Formula; Space group; System; Method; Result; observed
BaDy2PdO5; P4/mbm; -; r²SCAN; "lattice contribution to the thermal conductivity along a at 300 K (Boltzmann transport, r2SCAN functional) 2.90 W/m-K; κ_L along b at 300 K (r2SCAN, phonon BTE) 2.90 W/m-K; phonon thermal conductivity along the c axis at 300 K from r2SCAN Boltzmann transport calculations 3.86 W/m-K; thermal-conductivity-weighted median phonon mean free path at 300 K from r2SCAN BTE calculations 10.0 nm; isotope-pure κ_ph at T = 300 K, averaged over directions (BTE, r2SCAN) 3.24 W/m-K; r2SCAN BTE 4ph share of heat-carrying phonon scattering at T = 300 K 8.5 %"; -
Cr8O21; P1; (012) surface; r²SCAN; surface formation energy 0.24 J/m^2; -
CaNiIn4; Cmcm; -; r²SCAN; ΔE_f -0.38 eV/atom; -
Cu2HgSnSe2S2; C2; -; HSE; calculated smallest valence-to-conduction band separation at the same k-point 0.51 eV; -
Sr3PuN4; Fmm2; -; r²SCAN; bulk modulus 85 GPa; -
VO2(M1); -; -; r²SCAN; "maximum local magnetic moment 0.86 Bohr magnetons; magnetization 0.40 T; energy of the lowest non-ferromagnetic order relative to the ferromagnetic state 49 meV per magnetic atom"; -
NaV3O7; Pmn21; -; r2SCAN+U; "shear modulus G 26 GPa; tensile modulus 65 GPa"; -
Ca3(BO3)P; P63/mmc; temperature: 600, carriers: electrons, doping: 19; r²SCAN; "best-to-worst-axis S²σ ratio at 600 K from AMSET, at the electron concentration that maximizes the best-axis S²σ 3.7; peak dimensionless figure of merit for electron carriers at 600 K with an assumed phonon thermal conductivity κ_ph 0.28; conduction-band deformation potential 2.7 eV; ε_∞ used in AMSET 4.6; static permittivity entered in the AMSET transport calculation 13.3; effective polar optical phonon energy 47 meV"; -
ThSe; P4/nmm; -; Eliashberg theory (on r2SCAN's linear response, with PBEsol's spin-orbit correction); "γ (r2SCAN, with SOC correction if any) 4.25 mJ/(mol K²); anisotropic Eliashberg T_c (r2SCAN, with any spin-orbit correction) 0.0 K; electron-phonon coupling constant λ 0.38; superconducting transition temperature from isotropic Eliashberg theory 0.0 K; product λ⟨ω²⟩ of EPC constant and mean square phonon frequency in r2SCAN, with any SOC correction 47 meV²; logarithmic average phonon frequency ω_log in r2SCAN, including any spin-orbit correction 7.5 meV"; ThSe (Fm-3m): superconducting temperature 1.7 K
Y4CdS2; Cmcm; -; r²SCAN; V/N 25.1 Å^3/atom; -
ScAlN2; Pmc21; -; HSE; magnetization M 0.00 Bohr magnetons per atom; -
CsTl3Sn; Cmcm; -; Eliashberg theory (on r2SCAN's linear response, with PBEsol's spin-orbit correction); "γ (r2SCAN, with SOC correction if any) 5.05 mJ/(mol K²); anisotropic Eliashberg T_c (r2SCAN, with any spin-orbit correction) 0.4 K; electron-phonon coupling constant λ 0.51; superconducting transition temperature from isotropic Eliashberg theory 0.4 K; intrinsic London penetration depth from r²SCAN, with any correction for spin-orbit coupling 115 nm; ξ_0 (clean limit, r2SCAN + any SOC correction) 1088 nm"; -